[GFN1-xTB (tight binding)] Ga₆As₃P₂Sb in Cm, #8, +1% axial strain in the [001] direction: energy relative to the unstrained structure = 0.694 meV atom⁻¹, σ_uniaxial (tensile > 0) = 0.872 GPa
[WC] IrGa₂Al₆ in P6̄2m, #189: heat of formation = -0.27 eV per atom
[DFT (r2SCAN)] Sc2V2O7 in C2/m, spins alternating (110) planes: average volume per atom = 12.7 Å^3/atom
[PET-MAD-S 1.6 (machine-learned potential)] Hf2VC2N in Imm2: minimum optical phonon frequency ω_min at the Γ point (imaginary modes negative) = 134.1 1/cm